First-principles data

Crystal  Space group  Method  Remark  Formation enthalpy [eV per atom]
Ti5NbC3  P31m  r2SCAN+SOC  -  -0.73
tetragonal TaZnAl  P4/nmm  optB86b-vdW  -  -0.08
HfSe  P63/mmc  RPA@r2SCAN  -  -1.19
monoclinic SrCa2Zn2P4  C2/m  GGA-PBEsol  -  -0.87
tetragonal ZrTi2Si2  P4/mbm  vdW-DF-cx  doubtful: it includes the strain energy of another functional's geometry  -0.81
hexagonal Zr3Cu4Ga2  P-62m  optB88-vdW  -  -0.37
VTaNb  I4mm  r²SCAN  -  0.04
cubic LaYAuPd  F-43m  GGA-PBEsol  -  -0.75